Ca8Pt2Sb (No. 12) / DFT-r2SCAN / formation enthalpy -0.67 eV per atom
Ag4ZnIn7 (No. 164) / DFT-r2SCAN / formation enthalpy 0.02 eV per atom
Mg6Pd5Pt (No. 65) / DFT-r2SCAN / formation enthalpy -0.75 eV per atom
V7W6 (No. 166) / DFT-r2SCAN / formation enthalpy 0.02 eV per atom
Pt2MnAl (P4/mmm) / DFT-r2SCAN / formation enthalpy -0.92 eV per atom
Y3CmV4O16 (No. 21) / DFT-r2SCAN / formation enthalpy -3.26 eV per atom
Na2LiPuCl6 (R3) / r2SCAN+U / formation enthalpy -2.20 eV per atom
Li2FeCrO4 (No. 2) / r2SCAN+U / formation enthalpy -2.17 eV per atom
CoSnSb (No. 31) / DFT-r2SCAN / formation enthalpy 0.04 eV per atom
MnZnSn4 (No. 140) / DFT-r2SCAN / formation enthalpy 0.10 eV per atom
MgIrIn4 (No. 140) / DFT-r2SCAN / formation enthalpy -0.25 eV per atom
CaRh4Si3 (P4/mmm) / DFT-r2SCAN / formation enthalpy -0.95 eV per atom
Y3Pd12In (No. 123) / DFT-r2SCAN / formation enthalpy -0.78 eV per atom
Ag3Ga (No. 59) / DFT-r2SCAN / formation enthalpy 0.01 eV per atom
K3AgMg2F9 (No. 12) / DFT-r2SCAN / formation enthalpy -3.04 eV per atom
LiCd2IO6 (No. 148) / DFT-r2SCAN / formation enthalpy -1.09 eV per atom
C10H24Cl3CuN (No. 2) / r2SCAN+rVV10 / formation enthalpy -0.28 eV per atom
LaCu2 (No. 141) / DFT-r2SCAN / formation enthalpy -0.18 eV per atom
LiCu5F12 (No. 65) / DFT-r2SCAN / formation enthalpy -1.95 eV per atom
CaMn(PO4)2 (No. 147) / r2SCAN+U / formation enthalpy -2.55 eV per atom
Ba6RhPt2Au (No. 146) / DFT-r2SCAN / formation enthalpy -0.58 eV per atom
Ni3MnSe4 (No. 215) / DFT-r2SCAN / formation enthalpy -0.39 eV per atom
PdPtZn2 (P4/mmm) / DFT-r2SCAN / formation enthalpy -0.62 eV per atom
Zr2CoRu (No. 123) / DFT-r2SCAN / formation enthalpy -0.51 eV per atom